Computed values

RPBE run on Co at the Σ5 [001] symmetric tilt grain boundary with (210) boundary plane in fcc Ir, 1.21 solutes per nm² of boundary (remark: the same calculation in r2SCAN missed its lab check) finished: lowest segregation energy E_seg,min with respect to the most stable solute site in bulk Ir (negative if bound) = -0.16 eV